First-principles data

* trigonal AlGeS<sub>3</sub> in #162: mBJ onset of the high-absorption region (α ≥ 10/μm) 3.276 eV, reflectance at 589 nm 19.73 %, n(589 nm) 2.598, k (589 nm) 0.000, n(193 nm) 2.762, k (193 nm) 1.499
* tetragonal Al<sub>6</sub>CoRh<sub>3</sub>Ru<sub>2</sub> in #139, neutral missing Rh atom (14-fold site), supercell size: 24 atoms: r2SCAN+rVV10 electronic density of states near the Fermi level (within about 0.4 eV) 0.234 states/eV per atom
* normal spinel magnesium aluminate, Pb on the Mg site, 1 out of 8: r2SCAN+D3(BJ) (remark: doubtful: it includes the strain energy of another functional's geometry) substitutional energy 6.8 eV
* rock-salt strontium oxide, Ag on the Sr site, 1 out of 16: HSE06 (remark: doubtful: it includes the strain energy of another functional's geometry) substitutional energy 6.5 eV